Simulation summary

When AuCoGa<sub>4</sub>Sc<sub>2</sub> (space group Amm2, orthorhombic) is calculated with r²SCAN, the average Sc Bader charge is 1.57 e, the average Co Bader charge is -0.83 e, the average Au Bader charge is -1.56 e and the average Ga Bader charge is -0.19 e.
When BPt (space group P-1, triclinic) is calculated with r²SCAN, the average Pt Bader charge is -0.37 e and the average B Bader charge is 0.37 e.
We ran r2SCAN+U on beta-AgCuO<sub>4</sub>P and found that its average Ag Bader charge is 0.72 e, its average Cu Bader charge is 1.31 e, its average P Bader charge is 3.86 e and its average O Bader charge is -1.47 e.
When CoFeScTi (space group F-43m, cubic) is calculated with r²SCAN, the average Sc Bader charge is 1.41 e, the average Ti Bader charge is 1.21 e, the average Fe Bader charge is -1.27 e and the average Co Bader charge is -1.35 e.